Relaxed structures from a DFT study of the aqueous cleavage of the Si-Ge bond of SiH(GeH3)(OH)-GeH3 (a cluster model of SiGe) by water (helped by NH3); 3 further explicit waters

They can include metastable forms and fragments. Learned potentials proposed many of the starting structures.

The reactants' complex (2 Ge, 19 H, 1 N, 5 O and 1 Si atoms, singlet), relaxed in B3LYP-D4 in a continuum of water:
28
pbc="F F F"
O 0.321 0.511 -0.238
Si 1.613 0.499 -1.213
Ge 1.283 -0.95 -3.105
Ge 3.586 -0.252 -0.063
O -3.579 -0.364 1.46
N -1.822 -1.008 -0.678
O -0.967 2.664 0.565
O -1.713 1.135 2.766
O 0.457 -0.514 2.201
H -3.838 -1.112 2.019
H 1.927 1.857 -1.763
H 2.508 -0.978 -4.05
H 0.062 -0.534 -3.963
H 1.027 -2.41 -2.66
H 4.856 -0.15 -0.943
H 3.862 0.567 1.222
H 3.465 -1.731 0.376
H -2.511 -0.832 0.088
H -2.942 0.165 2.011
H -0.949 -0.395 -0.53
H -2.252 -0.791 -1.582
H -1.553 -1.997 -0.673
H -1.684 2.823 -0.067
H -0.462 1.877 0.197
H -1.531 1.778 2.04
H -0.936 0.529 2.718
H 1.302 -0.249 2.593
H 0.47 -0.135 1.272

The products' complex (2 Ge, 19 H, 1 N, 5 O and 1 Si atoms, singlet), relaxed in B3LYP-D4 in a continuum of water:
28
pbc="F F F"
O 0.896 0.346 -2.653
Si -0.22 0.098 -1.443
Ge -1.655 2.025 -1.358
Ge -2.694 -2.1 1.126
O 2.636 1.28 0.53
N 1.13 -2.398 1.097
O -0.544 1.038 2.211
O 2.689 2.321 -1.992
O 0.441 -0.141 0.006
H 1.554 1.07 -2.501
H -0.982 -1.087 -1.93
H -2.845 1.871 -0.38
H -0.881 3.286 -0.898
H -2.273 2.38 -2.735
H -1.898 -1.736 2.391
H -3.987 -2.832 1.531
H -1.842 -3.023 0.238
H 2.4 1.911 1.227
H 1.803 0.747 0.369
H 0.623 -3.183 0.675
H 0.897 -2.359 2.094
H 2.137 -2.56 0.997
H 2.775 2.026 -1.049
H -0.215 0.595 1.382
H -3.046 -0.82 0.353
H 3.569 2.199 -2.378
H -1.306 0.505 2.479
H 0.839 -1.457 0.607

An intermediate (2 Ge, 19 H, 1 N, 5 O and 1 Si atoms, singlet), relaxed in B3LYP-D4 in a continuum of water:
28
pbc="F F F"
O 0.952 -0.39 -0.557
Si 0.046 -1.366 0.509
Ge 0.108 -0.952 2.881
Ge 2.046 -3.021 0.786
O 0.133 0.857 -2.877
N -0.531 2.389 0.648
O -1.321 -0.22 0.213
O -2.459 0.093 -2.237
O 0.059 3.391 -1.915
H 1.87 -0.675 -0.663
H -0.729 -2.551 0.031
H -1.165 -0.305 3.497
H 0.395 -2.231 3.707
H 1.272 0.023 3.202
H 2.708 -3.607 -0.518
H 3.324 -2.66 1.628
H 1.569 -4.336 1.501
H -0.82 0.612 -2.858
H 0.481 0.405 -2.071
H -1.255 2.943 1.116
H -0.285 2.83 -0.272
H 0.301 2.363 1.247
H -0.878 1.404 0.491
H -2.086 -0.43 0.77
H -2.732 -0.778 -2.564
H -2.071 -0.078 -1.339
H 0.936 3.793 -2.009
H 0.132 2.497 -2.346

An intermediate (2 Ge, 19 H, 1 N, 5 O and 1 Si atoms, singlet), relaxed in B3LYP-D4 in a continuum of water:
28
pbc="F F F"
O 0.921 -1.559 0.557
Si 1.961 -0.759 -0.459
Ge 1.611 -1.339 -2.749
Ge -2.101 -1.797 -0.724
O -2.11 1.014 1.607
N -0.941 1.743 -0.847
O 1.921 1.944 2.067
O 0.174 -0.057 2.761
O 1.734 0.882 -0.384
H -0.005 -1.736 0.186
H 3.315 -1.09 0.048
H 2.845 -0.955 -3.596
H 1.373 -2.853 -2.919
H 0.393 -0.588 -3.322
H -3.036 -2.924 -1.359
H -3.245 -1.205 0.237
H -2.358 -0.725 -1.887
H -2.612 0.245 1.28
H -1.345 0.62 2.089
H -1.38 1.14 -1.553
H -1.4 1.558 0.08
H 0.071 1.503 -0.772
H 0.165 -0.542 3.6
H 1.495 2.813 2.127
H 0.46 -0.703 2.071
H 1.283 1.311 2.476
H 1.865 1.333 0.499
H -1.054 2.726 -1.115
